{"formula": "TiHf2SiO8", "sg": "I-4m2, #119", "xc": "SevenNet-l3i5 (machine-learned potential)", "formation energy per atom [eV atom⁻¹]": -3.2}